Simulation summary

Cs2TiI6 (space group Fm-3m) | DFT-PBE | volume 46.0 Å3/atom
scheelite-type HfSiO₄ | DFT-HSE06 | net magnetization 0.00 μB/atom
KTlO₂ (space group R3̄m, no. 166) | r²SCAN+rVV10 | formation energy from the elements -1.25 eV per atom
ZrOS (space group R3̄m, no. 166), compare: structure | LDA against the same structure | LDA energy relative to the lower-energy structure reported for its trial 76 meV atom⁻¹
Lu₃NiC₄ (space group Immm, no. 71) | DFT-r2SCAN | formation energy from the elements -0.41 eV per atom
V₄C₂N (space group C2, no. 5), compare: mixture | DFT (LDA) | DFT-LDA atomic volume 9.41 Å3/atom | energy of formation ΔEf (DFT-LDA) -0.891 eV per atom
Cu₂PdCl₄ (space group P2₁/c, no. 14) | DFT-HSE06 | computed min. direct gap 1.50 eV
Ca2PtRhO6 (space group C2/m) | DFT-r2SCAN | transport spin polarization for the optimal current direction 0.0 % | maximum altermagnetic spin splitting 0.00 eV | average altermagnetic spin splitting 0.000 eV
K2PtBr4 (space group P4/mmm) | HSE06+D3 | computed min. direct gap 2.80 eV | crystal density 4.45 g/cm^3 | decomposition energy (negative if stable) 18 meV atom⁻¹
PuF₄ (space group P4̄2₁c, no. 114) | DFT-HSE06 | computed min. direct gap 3.67 eV | crystal density 7.91 g/cm^3 [measured: PuF4 (monoclinic, C2/c): density = 7 g/cm³ (293 K)]
Cs₂NaInP₂ (space group Ibam, no. 72) | HSEsol | computed min. direct gap 2.04 eV | crystal density 4.25 g/cm^3 | decomposition energy (negative if stable) -73 meV atom⁻¹
La₃Pd₃In₃H₂ (space group P6̄2m, no. 189), no spin | DFT-r2SCAN | computed bandgap 0.00 eV
RbCH₄(HF₂) (space group Imm2, no. 44) | r²SCAN+D3 | net magnetization 0.00 μB/atom
RbEu(CO₃)₂ (space group R3̄, no. 148) | DFT-r2SCAN | crystal density 3.86 g/cm^3 | decomposition energy (negative if stable) 31 meV atom⁻¹ | atomisation energy per atom 5.63 eV per atom
belloite (Cu(OH)Cl) | r²SCAN+rVV10 | crystal density 3.85 g/cm^3 | decomposition energy (negative if stable) -7 meV atom⁻¹ | atomisation energy per atom 3.58 eV per atom [measured: Cu(OH)Cl (hexagonal): density = 3.78 g/cm³]
La₂IrSi (space group Pmn2₁, no. 31) | DFT-PBE | volume 25.3 Å3/atom